First-principles data

formula & system & theory & remark & result \\
\hline
isolated neutral Ir–Bi atom pair & lowest electronic state found, relative to the separate atoms & scalar-relativistic LDA & not checked against measurements; lacks spin-orbit coupling, which matters here & pair potential V(r) at r = 2 Å -2.101 eV; pair potential V(r) at r = 2.2 Å -4.442 eV; pair potential V(r) at r = 2.4 Å -4.704 eV \\
an isolated pair of neutral Al and Nb atoms & lowest electronic state found, relative to the separate atoms & scalar-relativistic Hartree-Fock & not checked against measurements & pair potential V(r) at r = 1.1 Å 72.29 eV; pair potential V(r) at r = 1.2 Å 47.94 eV; pair potential V(r) at r = 1.3 Å 32.20 eV; pair potential V(r) at r = 1.4 Å 22.01 eV; pair potential V(r) at r = 1.5 Å 15.32 eV; pair potential V(r) at r = 1.6 Å 10.74 eV \\
an isolated pair of neutral Xe and Cs atoms & lowest electronic state found, relative to the separate atoms & scalar-relativistic LDA & not checked against measurements & pair potential V(r) at r = 1.4 Å 92.43 eV; pair potential V(r) at r = 1.5 Å 68.38 eV; pair potential V(r) at r = 1.6 Å 51.35 eV; pair potential V(r) at r = 1.8 Å 28.30 eV; pair potential V(r) at r = 2 Å 15.48 eV; pair potential V(r) at r = 2.2 Å 8.442 eV \\
isolated neutral Be–Se atom pair & lowest electronic state found, relative to the separate atoms & scalar-relativistic r2SCAN & not checked against measurements & pair potential V(r) at r = 1.4 Å 1.619 eV; pair potential V(r) at r = 1.5 Å -0.684 eV; pair potential V(r) at r = 1.6 Å -2.074 eV \\
an isolated pair of neutral V and Xe atoms & lowest electronic state found, relative to the separate atoms & scalar-relativistic MP2 & not checked against measurements & pair potential V(r) at r = 0.9 Å 272.6 eV; pair potential V(r) at r = 1 Å 182.1 eV; pair potential V(r) at r = 1.1 Å 120.8 eV; pair potential V(r) at r = 1.2 Å 81.52 eV; pair potential V(r) at r = 1.3 Å 55.32 eV; pair potential V(r) at r = 1.4 Å 38.06 eV \\
an isolated pair of neutral H and Li atoms & lowest electronic state found, relative to the separate atoms & scalar-relativistic CCSD(T) & not checked against measurements & pair potential V(r) at r = 0.05 Å 691.2 eV; pair potential V(r) at r = 0.07 Å 450.8 eV; pair potential V(r) at r = 0.1 Å 276.4 eV; pair potential V(r) at r = 0.125 Å 198.9 eV; pair potential V(r) at r = 0.15 Å 150.0 eV; pair potential V(r) at r = 0.2 Å 94.01 eV \\
isolated neutral Ne–In atom pair & lowest electronic state found, relative to the separate atoms & scalar-relativistic CCSD(T) & not checked against measurements & pair potential V(r) at r = 3 Å 0.037 eV \\
isolated neutral N–Sr atom pair & lowest electronic state found, relative to the separate atoms & scalar-relativistic ωB97M-V & not checked against measurements & pair potential V(r) at r = 0.15 Å 8889.2 eV; pair potential V(r) at r = 0.2 Å 5171.8 eV; pair potential V(r) at r = 0.25 Å 3351.4 eV; pair potential V(r) at r = 0.3 Å 2234.4 eV; pair potential V(r) at r = 0.35 Å 1529.0 eV; pair potential V(r) at r = 0.4 Å 1077.6 eV \\
isolated neutral He–Fe atom pair & lowest electronic state found, relative to the separate atoms & scalar-relativistic ωB97M-V & not checked against measurements & pair potential V(r) at r = 0.05 Å 10377.0 eV; pair potential V(r) at r = 0.07 Å 6554.9 eV; pair potential V(r) at r = 0.1 Å 3871.6 eV; pair potential V(r) at r = 0.125 Å 2727.1 eV; pair potential V(r) at r = 0.15 Å 2018.1 eV; pair potential V(r) at r = 0.2 Å 1199.6 eV \\
an isolated pair of neutral Al and Ti atoms & lowest electronic state found, relative to the separate atoms & scalar-relativistic ωB97M-V & not checked against measurements & pair potential V(r) at r = 0.45 Å 868.6 eV; pair potential V(r) at r = 0.5 Å 640.4 eV; pair potential V(r) at r = 0.6 Å 376.6 eV; pair potential V(r) at r = 0.7 Å 242.4 eV; pair potential V(r) at r = 0.8 Å 164.9 eV; pair potential V(r) at r = 0.9 Å 109.5 eV \\
isolated neutral Sc–Br atom pair & lowest electronic state found, relative to the separate atoms & scalar-relativistic ωB97M-V & not checked against measurements & pair potential V(r) at r = 1.2 Å 55.70 eV; pair potential V(r) at r = 1.3 Å 37.09 eV; pair potential V(r) at r = 1.4 Å 23.88 eV; pair potential V(r) at r = 1.5 Å 14.78 eV; pair potential V(r) at r = 1.6 Å 8.459 eV; pair potential V(r) at r = 1.8 Å 1.048 eV \\
Y + Y system (two neutral atoms in free space) & lowest electronic state found, relative to the separate atoms & scalar-relativistic r2SCAN & not checked against measurements & pair potential V(r) at r = 0.7 Å 755.5 eV; pair potential V(r) at r = 0.8 Å 479.2 eV; pair potential V(r) at r = 0.9 Å 311.3 eV; pair potential V(r) at r = 1 Å 204.4 eV; pair potential V(r) at r = 1.1 Å 135.9 eV; pair potential V(r) at r = 1.2 Å 90.42 eV \\
isolated neutral Ta–Tl atom pair & lowest electronic state found, relative to the separate atoms & scalar-relativistic LDA & not checked against measurements; lacks spin-orbit coupling, which matters here & pair potential V(r) at r = 2 Å 2.732 eV; pair potential V(r) at r = 2.2 Å -0.252 eV; pair potential V(r) at r = 2.4 Å -1.772 eV; pair potential V(r) at r = 2.6 Å -2.411 eV \\
isolated neutral Be–Co atom pair & lowest electronic state found, relative to the separate atoms & scalar-relativistic r2SCAN & not checked against measurements; r2SCAN's free Co atom has a configuration that isn't the lowest in CCSD(T) & pair potential V(r) at r = 1.2 Å 4.916 eV; pair potential V(r) at r = 1.3 Å 2.453 eV; pair potential V(r) at r = 1.4 Å 0.887 eV; pair potential V(r) at r = 1.5 Å -0.092 eV; pair potential V(r) at r = 1.6 Å -0.682 eV \\
isolated neutral Hf–Pt atom pair & lowest electronic state found, relative to the separate atoms & scalar-relativistic Hartree-Fock & not checked against measurements & pair potential V(r) at r = 0.45 Å 7428.0 eV; pair potential V(r) at r = 0.5 Å 5222.8 eV; pair potential V(r) at r = 0.6 Å 2635.4 eV; pair potential V(r) at r = 0.7 Å 1431.0 eV; pair potential V(r) at r = 0.8 Å 813.1 eV; pair potential V(r) at r = 0.9 Å 475.1 eV \\
isolated neutral C–Pb atom pair & lowest electronic state found, relative to the separate atoms & scalar-relativistic MP2 & not checked against measurements; lacks spin-orbit coupling, which matters here & pair potential V(r) at r = 0.8 Å 158.4 eV; pair potential V(r) at r = 0.9 Å 96.97 eV; pair potential V(r) at r = 1 Å 59.97 eV; pair potential V(r) at r = 1.1 Å 36.81 eV; pair potential V(r) at r = 1.2 Å 21.96 eV; pair potential V(r) at r = 1.3 Å 12.37 eV \\
an isolated pair of neutral S and Sb atoms & lowest electronic state found, relative to the separate atoms & scalar-relativistic Hartree-Fock & not checked against measurements & pair potential V(r) at r = 2 Å -0.275 eV; pair potential V(r) at r = 2.2 Å -1.076 eV \\
an isolated pair of neutral Ar and Ni atoms & lowest electronic state found, relative to the separate atoms & scalar-relativistic LDA & not checked against measurements & pair potential V(r) at r = 0.2 Å 9498.5 eV; pair potential V(r) at r = 0.25 Å 5914.1 eV; pair potential V(r) at r = 0.3 Å 3817.5 eV; pair potential V(r) at r = 0.35 Å 2554.0 eV; pair potential V(r) at r = 0.4 Å 1779.4 eV; pair potential V(r) at r = 0.45 Å 1289.2 eV \\
isolated neutral B–Pt atom pair & lowest electronic state found, relative to the separate atoms & scalar-relativistic CCSD(T) & not checked against measurements; lacks spin-orbit coupling, which matters here & pair potential V(r) at r = 0.8 Å 116.9 eV; pair potential V(r) at r = 0.9 Å 66.41 eV; pair potential V(r) at r = 1 Å 36.89 eV; pair potential V(r) at r = 1.1 Å 19.34 eV; pair potential V(r) at r = 1.2 Å 8.719 eV; pair potential V(r) at r = 1.3 Å 2.237 eV \\
isolated neutral I–Pt atom pair & lowest electronic state found, relative to the separate atoms & scalar-relativistic Hartree-Fock & not checked against measurements & pair potential V(r) at r = 0.9 Å 538.2 eV; pair potential V(r) at r = 1 Å 343.5 eV; pair potential V(r) at r = 1.1 Å 219.7 eV \\
an isolated pair of neutral Rb and Hf atoms & lowest electronic state found, relative to the separate atoms & scalar-relativistic Hartree-Fock & not checked against measurements; lacks spin-orbit coupling, which matters here & pair potential V(r) at r = 1.8 Å 13.27 eV; pair potential V(r) at r = 2 Å 7.248 eV; pair potential V(r) at r = 2.2 Å 4.114 eV; pair potential V(r) at r = 2.4 Å 2.450 eV; pair potential V(r) at r = 2.6 Å 1.507 eV; pair potential V(r) at r = 2.8 Å 0.939 eV \\
isolated neutral Zr–Au atom pair & lowest electronic state found, relative to the separate atoms & scalar-relativistic r2SCAN & not checked against measurements; r2SCAN's free Zr atom has a configuration that isn't the lowest in CCSD(T) & pair potential V(r) at r = 1.8 Å 4.622 eV; pair potential V(r) at r = 2 Å -0.156 eV; pair potential V(r) at r = 2.2 Å -2.229 eV \\
an isolated pair of neutral Cr and Y atoms & lowest electronic state found, relative to the separate atoms & scalar-relativistic CCSD(T) & not checked against measurements & pair potential V(r) at r = 0.35 Å 4321.6 eV; pair potential V(r) at r = 0.4 Å 2974.5 eV; pair potential V(r) at r = 0.45 Å 2130.8 eV; pair potential V(r) at r = 0.5 Å 1566.5 eV; pair potential V(r) at r = 0.6 Å 887.6 eV; pair potential V(r) at r = 0.7 Å 523.9 eV \\
an isolated pair of neutral Al and Rb atoms & lowest electronic state found, relative to the separate atoms & scalar-relativistic Hartree-Fock & not checked against measurements & pair potential V(r) at r = 1.8 Å 7.846 eV; pair potential V(r) at r = 2 Å 4.538 eV; pair potential V(r) at r = 2.2 Å 2.645 eV; pair potential V(r) at r = 2.4 Å 1.496 eV; pair potential V(r) at r = 2.6 Å 0.800 eV; pair potential V(r) at r = 2.8 Å 0.405 eV \\
isolated neutral Co–Se atom pair & lowest electronic state found, relative to the separate atoms & scalar-relativistic PBE0 & not checked against measurements & pair potential V(r) at r = 0.6 Å 814.1 eV; pair potential V(r) at r = 0.7 Å 474.3 eV; pair potential V(r) at r = 0.8 Å 281.3 eV; pair potential V(r) at r = 0.9 Å 167.2 eV; pair potential V(r) at r = 1 Å 99.45 eV; pair potential V(r) at r = 1.1 Å 59.97 eV \\
isolated neutral Cu–Tc atom pair & lowest electronic state found, relative to the separate atoms & scalar-relativistic CCSD(T) & not checked against measurements & pair potential V(r) at r = 2 Å -0.162 eV; pair potential V(r) at r = 2.2 Å -0.984 eV \\
isolated neutral P–Os atom pair & lowest electronic state found, relative to the separate atoms & scalar-relativistic Hartree-Fock & not checked against measurements; lacks spin-orbit coupling, which matters here & pair potential V(r) at r = 0.9 Å 199.9 eV; pair potential V(r) at r = 1 Å 125.6 eV; pair potential V(r) at r = 1.1 Å 79.19 eV; pair potential V(r) at r = 1.2 Å 50.42 eV; pair potential V(r) at r = 1.3 Å 31.98 eV; pair potential V(r) at r = 1.4 Å 19.56 eV \\
isolated neutral O–Cs atom pair & lowest electronic state found, relative to the separate atoms & scalar-relativistic CCSD(T) & not checked against measurements & pair potential V(r) at r = 0.2 Å 7996.8 eV; pair potential V(r) at r = 0.25 Å 4927.2 eV; pair potential V(r) at r = 0.3 Å 3256.8 eV; pair potential V(r) at r = 0.35 Å 2272.6 eV; pair potential V(r) at r = 0.4 Å 1630.8 eV; pair potential V(r) at r = 0.45 Å 1184.0 eV \\
an isolated pair of neutral Sr and Nb atoms & lowest electronic state found, relative to the separate atoms & scalar-relativistic PBE0 & not checked against measurements & pair potential V(r) at r = 1.3 Å 56.76 eV; pair potential V(r) at r = 1.4 Å 37.49 eV; pair potential V(r) at r = 1.5 Å 24.54 eV; pair potential V(r) at r = 1.6 Å 15.94 eV; pair potential V(r) at r = 1.8 Å 6.574 eV; pair potential V(r) at r = 2 Å 2.654 eV \\
an isolated pair of neutral Pd and Tl atoms & lowest electronic state found, relative to the separate atoms & scalar-relativistic ωB97M-V & not checked against measurements & pair potential V(r) at r = 0.9 Å 485.5 eV; pair potential V(r) at r = 1 Å 309.1 eV \\
an isolated pair of neutral Al and Cd atoms & lowest electronic state found, relative to the separate atoms & scalar-relativistic MP2 & not checked against measurements & pair potential V(r) at r = 0.2 Å 11146.3 eV; pair potential V(r) at r = 0.25 Å 6849.6 eV; pair potential V(r) at r = 0.3 Å 4530.5 eV; pair potential V(r) at r = 0.35 Å 3161.6 eV; pair potential V(r) at r = 0.4 Å 2244.0 eV; pair potential V(r) at r = 0.45 Å 1610.1 eV \\
isolated neutral H–V atom pair & lowest electronic state found, relative to the separate atoms & scalar-relativistic MP2 & not checked against measurements & pair potential V(r) at r = 0.25 Å 380.2 eV; pair potential V(r) at r = 0.3 Å 258.4 eV; pair potential V(r) at r = 0.35 Å 179.3 eV; pair potential V(r) at r = 0.4 Å 126.6 eV; pair potential V(r) at r = 0.45 Å 90.95 eV; pair potential V(r) at r = 0.5 Å 66.51 eV \\